Simulation summary

Task: estimate the HISS result for missing O atom with 2 F atoms added, near the boundary of amorphous HfO2 on amorphous SiO2 (d_int = 1.2 Å (in a-HfO2, from interface #1)) (remark: one site in one model; shallow levels aren't counted; includes a wider rearrangement of the stack).
Answer: stable charge across the gap of amorphous HfO2 0.00 e